{"formula": "Fm-3m ScAs(100) on P-4m2 InGaSb2(001) [zincblende (100)]", "xc": "r2SCAN+rVV10 with HSE06 band edges", "remark": "this method failed a lab check: a barrier's change between two metals on one substrate", "Ec − EF at the interface [eV]": 0.24, "EF − Ev at the interface [eV]": -0.13}
{"formula": "film of Ir(111) on MoGe2(001)", "xc": "r2SCAN+rVV10", "interface separation energy [J/m2]": 4.27, "minimum distance across the interface d_min [Å]": 2.44, "work function difference (film minus the substrate) [eV]": 1.36}